Calculated properties

formula, space group, system, theory, remark, result
La2AuZn3, "Pmm2, #25", -, DFT (r2SCAN), -, volume 23.1 Å3/atom
Nb3Rh, Pm-3n, -0.5% uniaxial strain along [110], DFT (PBEsol), without LO-TO splitting, top zone-centre optical mode 281 cm-1
LiBSnO4, "I-4, #82", -, MACE-MPA-0+D3(BJ) (machine-learned potential), -, incompressibility 80 GPa
Tl2HSeBr, "P2_1/m, #11", -, DFT (r2SCAN), -, theoretical density 6.654 g/cm³; mean NN distance 2.458 Å; a 6.595 Å; c lattice constant 9.407 Å; conventional unit-cell parameter β 108.9 °; average distance between each Se atom and its closest neighbour 1.472 Å
In3GaAl2Sb6, "P-4m2, #115", -, DFT (PBEsol), -, incompressibility 48 GPa
MgZnSSe, "P6_3mc, #186", -, hybrid DFT (HSE06), -, theoretical band gap 3.11 eV
Cs2PdTe2, "Immm, #71", -, hybrid DFT (HSE06), -, formation energy -0.99 eV per atom
Ga7P5As2, "R3m, #160", -, hybrid DFT (HSE06), -, volume 21.1 Å3/atom
PbZn3S2Se2, Cmm2, -, PBEsol+D3, -, formation energy -0.58 eV per atom
Ga2AlSb2As, "Imm2, #44", -, DFT (r2SCAN), -, "frequency of the lowest Γ-point optical mode (negative values denote imaginary frequencies) 62.02 cm-1; lattice thermal conductivity (κxx + κyy + κzz)/3 at 300 K 28.42 W m-1 K-1; mean phonon thermal conductivity κph at 300 K, excluding phonon-isotope scattering 28.93 W m-1 K-1"
AlBNP, "Pmm2, #25", (010) plane strained biaxially by -1%, DFT-LDA, -, average DOS within approximately ±0.2 eV of the Fermi level 0.164 states/eV per atom; ⟨vF⟩ 8.574 10⁵ m/s; strain energy 1.359 meV atom⁻¹; mean in-plane stress (negative in compression) -1.810 GPa
Pd3Au, I4/mmm, -, optB88-vdW, -, volume 16.1 Å3/atom